Calculated properties

MnP-type PtSi(100) surface, 8.4 Å thick by DFT-PBEsol -> calculated band gap E$_{g}$ 0.00 eV; vs expt.: bulk PtSi (B31, Pnma): band gap 0 eV (a metal, no gap)
ScPt$_{3}$, (111)-oriented film, around 9 angstroms thick, outermost scandium swapped out for lanthanum by DFT-PBE -> average nearest-neighbor distance ⟨d$_{NN}$⟩ 2.807 Å, height difference Δz between the highest and lowest atoms 8.287 Å, first-neighbor distance from a substitutional site to the film's host atoms 2.918 Å